lead manganese sulfide (PbMn4S8) (space group R-3m) by r2SCAN → net spin moment 1.1 μB/atom
Fr2SiO2(OH)2 (space group P-1) by r2SCAN → H–O nearest-neighbor distance 0.98 Å, Si–O nearest-neighbor distance 1.59 Å, Fr–O nearest-neighbor distance 3.05 Å
K2CaSi4O10 (space group P-1) by HSE06 → calculated band gap 6.2 eV
WICl3 (space group C2/c) by r2SCAN+U+rVV10 → electron effective mass m* 7.30 mₑ